{"formula": "Pb3Ge5", "sg": "R3m", "xc": "DFT-PBEsol", "E_form [eV/atom]": 0.2}
{"formula": "PbTi4O9", "sg": "C2", "xc": "r2SCAN+rVV10", "E_form [eV/atom]": -3.0}